Calculated properties

## hafnia (Pca2_1), Mg_Hf center, M_tot = 0 μ_B at q = 0, M_tot = 1 μ_B at q = -1
HSE06 + one-dimensional multiphonon theory results
remark: one charge is never the lowest (negative U); the carrier changes its orbital on the way; one vibration describes it poorly; other routes probably dominate; such values missed their lab check badly, and real capture can be far faster
σp (direct multiphonon, 300 K, q = -1): 1.3e-20 cm²
σp (direct multiphonon, 450 K, q = -1): 1.3e-18 cm²
direct multiphonon rate coefficient for hole capture at room temperature into the defect with initial charge q = -1: 8e-14 cm³/s
Ea(σp) near 300 K, q = -1 before capture: 0.35 eV

## 2H-aluminum nitride, Ir_Al center, M_tot = 0 μ_B at q = +2, M_tot = 1 μ_B at q = +1
r2SCAN + one-dimensional multiphonon theory with HSE06 coupling results
remark: other routes probably dominate; such values missed their lab check badly, and real capture can be far faster
σp (direct multiphonon, 300 K, q = +1): 4.7e-22 cm²

## 4H-silicon carbide, Fe_Si center, at the h site of Si, total magnetic moment 5 μ_B for q = -1 and 4 μ_B for q = -2
DD-r2SCAN + one-dimensional multiphonon theory with HSE06 coupling results
remark: such values missed their lab check badly, and real capture can be far faster
direct multiphonon electron capture cross-section at room temperature, charge state -1: 8.7e-19 cm²

## α-aluminum oxide, C_O center, M_tot = 0 μ_B at q = +4, M_tot = 1 μ_B at q = +3
HSE06 + one-dimensional multiphonon theory results
remark: it has rearranged away from the named sites; the same atoms are lower as another defect; an unsure charge correction; the repulsion is overstated; such values missed their lab check badly, and real capture can be far faster
σp (direct multiphonon, 300 K, q = +3): 3.5e-22 cm²
σp (direct multiphonon, 150 K, q = +3): 2.4e-24 cm²
σp (direct multiphonon, 450 K, q = +3): 3.4e-21 cm²
direct multiphonon rate coefficient for hole capture at room temperature into the defect with initial charge q = +3: 2.8e-15 cm³/s
Ea(σp) near 300 K, q = +3 before capture: 0.16 eV

## IGZO (P2/m), (Sn_Ga–V_Ga) defect complex, cation-ordered structure, total magnetic moment 1 μB for q = +1 and 2 μB for q = 0, metastable configuration at q = +1
HSE06 + one-dimensional multiphonon theory results
remark: may be a broken-symmetry spin state; one charge is never the lowest (negative U); the spin is unsure; the carrier's state changes on the way, so the curve is extrapolated; from an extrapolated curve; other routes probably dominate; such values missed their lab check badly, and real capture can be far faster
direct multiphonon electron capture cross-section at room temperature, charge state +1: 1.6e-20 cm²
direct multiphonon electron capture cross-section at 150 K, charge state +1: 1.1e-21 cm²
direct multiphonon electron capture cross-section at 450 K, charge state +1: 2e-19 cm²
electron trapping coefficient at room temperature via direct multiphonon emission, trap charge state +1 prior to capture: 3.8e-13 cm³/s
local Arrhenius activation energy of the electron-capture cross-section σn at about 300 K, trap charge +1 before capture: 0.15 eV

## rutile TiO2 (P42/mnm), Pt on Ti's site, net spin 2 μB at charge +2 and 1 μB at charge +1
HSE06 + one-dimensional multiphonon theory results
remark: the spin is unsure; depends on the cell's size; the host also self-traps holes; such values missed their lab check badly, and real capture can be far faster
σp (direct multiphonon, 300 K, q = +1): 1.7e-15 cm²
σp (direct multiphonon, 150 K, q = +1): 2.4e-15 cm²
σp (direct multiphonon, 450 K, q = +1): 1.4e-15 cm²
direct multiphonon rate coefficient for hole capture at room temperature into the defect with initial charge q = +1: 1.2e-08 cm³/s
Ea(σp) near 300 K, q = +1 before capture: -0.01 eV

## diamond cubic Si (Fd-3m), interstitial C, net spin 1 μB at charge +1 and 0 μB at charge 0
HISS + one-dimensional multiphonon theory with HSE06 coupling results
remark: other routes probably dominate; such values missed their lab check badly, and real capture can be far faster
direct multiphonon electron capture cross-section at room temperature, charge state +1: 1.5e-22 cm²
σp (direct multiphonon, 300 K, q = 0): 2.3e-17 cm²

## monoclinic zirconium dioxide, Ir_Zr center, M_tot = 1 μ_B at q = -2, M_tot = 0 μ_B at q = -3
HISS + one-dimensional multiphonon theory with HSE06 coupling results
remark: one charge is never the lowest (negative U); such values missed their lab check badly, and real capture can be far faster
direct multiphonon electron capture cross-section at room temperature, charge state -2: 1.3e-18 cm²